Calculated properties

Au2Ag7Ga2 (110) surface [C2/m], 9.3 Å thick layer
functional: HSE
calculated bandgap energy: 0.00 eV

barium fluorotitanate, (11-20) slab, approx. thickness 7 Å, H instead of the outermost F
functional: HSE
CBM depth below vacuum: 3.02 eV